Hf1 N2 Zn1 in I4̄2d by r²SCAN => a-axis length 4.701 Å, length of lattice vector c 9.728 Å
As1 Hf2 Ni9 in P4/mmm, Bi replacing As (Bi_As), on 1 of 4 sublattice sites by r²SCAN => a-axis length 3.670 Å, length of lattice vector c 10.99 Å, avg. dopant–NN distance (12 neighbors) 2.646 Å, change in cell volume per atom 1.707 %
Ag8 Ca3 in Im3̄m, Sr replacing Ca (Sr_Ca), Sr doping level: 8.33% by r²SCAN => a-axis length 9.949 Å, avg. dopant–NN distance (12 neighbors) 3.410 Å, change in cell volume per atom 1.009 %
Pt9 Ti2 Zr1 in P4/mmm, Ta replacing Ti (Ta_Ti), on 1 of 4 sublattice sites by r²SCAN => a-axis length 3.964 Å, length of lattice vector c 11.89 Å, avg. dopant–NN distance (12 neighbors) 2.788 Å, change in cell volume per atom 0.629 %
D019 MoCo₃, Hf replacing Mo (Hf_Mo), on 1 of 6 sublattice sites by r²SCAN => a-axis length 5.082 Å, length of lattice vector c 4.099 Å, avg. dopant–NN distance (12 neighbors) 2.590 Å, change in cell volume per atom 1.023 %
Ti6Ga2C in P4/mmm, W substituting for Ti (12-fold site), 1 in 24 by r²SCAN => a-axis length 4.125 Å, length of lattice vector c 7.952 Å, avg. dopant–NN distance (12 neighbors) 2.827 Å, change in cell volume per atom -0.418 %
Ag1 Ca2 I1 O6 in R3, Pd replacing Ag (Pd_Ag), on 1 of 4 sublattice sites by GGA-PBEsol => a-axis length 5.731 Å, length of lattice vector c 15.00 Å, avg. dopant–NN distance (3 neighbors) 2.110 Å, change in cell volume per atom -1.033 %
As5 B6 Sb1 in Pm by r²SCAN => a-axis length 5.969 Å, unit cell dimension b 3.437 Å, length of lattice vector c 8.423 Å
Br5 Mo1 O1 Rb2 in I4mm, Ta replacing Mo (Ta_Mo), on 1 of 4 sublattice sites by HSE => a-axis length 7.561 Å, length of lattice vector c 10.57 Å, average distance from the dopant site to its nearest neighbor 1.724 Å, change in cell volume per atom 0.255 %
ordered InCl₀.₂₅I₀.₇₅ in Cmmm, Br replacing Cl (Br_Cl), on 1 of 4 sublattice sites by r²SCAN => a-axis length 9.630 Å, unit cell dimension b 13.70 Å, length of lattice vector c 4.867 Å, avg. dopant–NN distance (6 neighbors) 3.361 Å, change in cell volume per atom 0.604 %
Ca1 La1 Ru2 Sn2 in P4mm, Bi replacing Sn (Bi_Sn) (site 2 of 2), on 1 of 8 sublattice sites by r²SCAN => a-axis length 4.595 Å, length of lattice vector c 6.997 Å, avg. dopant–NN distance (4 neighbors) 2.772 Å, change in cell volume per atom 0.309 %
PdZnF6 in R-3, Cd substituting for Zn, 1 in 4 by r²SCAN => a-axis length 4.976 Å, length of lattice vector c 13.89 Å, avg. dopant–NN distance (6 neighbors) 2.192 Å, change in cell volume per atom 2.689 %
Co1 N3 Ra1 in C2/m by r²SCAN => a-axis length 11.45 Å, unit cell dimension b 4.510 Å, length of lattice vector c 7.800 Å, D_calc 5.494 g/cm³, mean distance to the closest neighbouring atom 1.730 Å, conventional unit-cell parameter β 101.1 degrees
Cr2 O7 Si2 in C2/m, Ni replacing Cr (Ni_Cr), on 1 of 6 sublattice sites by r²SCAN (remark: not the ground state) => a-axis length 6.190 Å, unit cell dimension b 8.190 Å, length of lattice vector c 4.617 Å, avg. dopant–NN distance (6 neighbors) 2.130 Å, change in cell volume per atom -0.469 %
Cd1 Na2 O4 Ti1 in I4̄, F replacing O (F_O), on 1 of 16 sublattice sites by r²SCAN => a-axis length 5.093 Å, length of lattice vector c 9.402 Å, average distance from the dopant site to its nearest neighbor 1.937 Å, change in cell volume per atom 1.778 %
Ti2Zr2MoC5 in R3m, Hf substituting for Zr (site 1 of 2), 1 in 8 by r²SCAN => a-axis length 3.170 Å, length of lattice vector c 38.85 Å, avg. dopant–NN distance (6 neighbors) 2.284 Å, change in cell volume per atom -0.220 %